Simulation summary

scission of surface-bound Ru(C2H5)Cl3 into surface-bound RuCl3 and C2H5 on Ru(0001) by r²SCAN+rVV10//rev-vdW-DF2 (remark: this method puts whole depositions too far uphill) -> energy of reaction with all species adsorbed separately 0.33 eV
the reaction CH2CC* → CHCC* + H* on Mo(111) by RPBE//rev-vdW-DF2 (remark: not checked against measurements) -> energy of reaction with all species adsorbed separately 0.06 eV